formula  space group  case  method  net spin moment [μB per atom]
In₂MnZnF₆  Fm-3m  -3% [110] uniaxial strain, lateral dimensions fixed  HSEsol  0.5
Au2Co2TeO6  C2/m  +1.5% biaxial strain in the (010) plane  DFT (r2SCAN)  0.5